Compound & Case & Method & Remark & F 1s core-level shift (CLS) from the line of F bound to H in gas-phase HF [eV] \\
\hline
GaN(10-10) slab with each top Ga terminated by a single NH2 and each top N by a single H & F atom (no bond to the surface; accepting 3 H bonds from N) of reacted HF (split into F (with no bond to the surface) and H (on N)), adsorbate coverage of 1.01 per nm² & HSE06 ΔSCF on r²SCAN+rVV10 geometries & not checked against measurements; other products may be lower & -7.62 \\